Simulation summary

Crystal & Space group & System & Theory & Remark & Result \\
\hline
orthorhombic TaVGe & Imma, no. 74 & uniaxial strain ∥ [100]: -2.4% & PET-OMat-S (machine-learned potential) & - & energy difference ΔE with respect to the unstrained lattice 4.618 meV atom⁻¹; σ (uniaxial, tension positive) -3.723 GPa \\
cubic Rh$_{7}$Al & Fm$\bar{3}$m, no. 225 & (001) in-plane biaxial strain of -1.5% & PET-MAD-S 1.6 (machine-learned potential) & - & energy difference ΔE with respect to the unstrained lattice 7.625 meV atom⁻¹; mean in-plane stress σ$_{∥}$ (positive = tensile) -6.145 GPa \\
Co2PdPtFe8 & C2/m & - & DFT (r2SCAN) & - & ΔE$_{f}$ -0.07 eV/atom \\
trigonal Pt₃TeSSe₄ & No. 156 & - & rev-vdW-DF2 & - & ΔE$_{f}$ -0.37 eV/atom \\
CaYLi2Pb2 & P-3m1 & - & vdW-DF2 & - & N(E) within ~0.2 eV of E$_{F}$ 0.457 states/eV per atom \\
triclinic C$_{6}$H$_{5}$ClN$_{2}$ & P$\bar{1}$, no. 2 & - & HSE06+D3(BJ) & doubtful: the cell isn't fully relaxed & calculated smallest direct gap 3.561 eV; directionally averaged hole effective mass (harmonic mean) 4.293 m₀ \\
tetragonal Co$_{4}$LiIn$_{3}$ & P4/mmm, no. 123 & - & PET-OMat-S (machine-learned potential) & - & isotropic shear modulus μ (Hill approximation) 36.64 GPa; Hill-averaged Young's modulus 98.56 GPa; elastic stiffness constant C$_{11}$ 119.2 GPa; elastic stiffness constant C$_{12}$ 102.7 GPa; elastic stiffness constant C$_{13}$ 86.45 GPa; elastic stiffness constant C$_{33}$ 169.4 GPa \\
C11H20N2Te3 & P1 & - & optPBE-vdW & doubtful & directionally averaged hole effective mass (harmonic mean) 2.937 m₀ \\
triclinic C$_{20}$H$_{13}$Br$_{2}$P & P$\bar{1}$, no. 2 & - & rVV10 & - & ΔE$_{f}$ -0.05 eV/atom \\
BaCaRuBO6 & F-43m & - & hybrid DFT (HSE06) & not the ground state & ΔE$_{f}$ -1.64 eV/atom \\
Nb3Si2 & P4/mbm & - & N12 & - & N(E) within ~0.2 eV of E$_{F}$ 0.701 states/eV per atom \\
Ir3CuAl4 & Pmmm & - & vdW-DF-cx & - & calculated bandgap energy 0.00 eV \\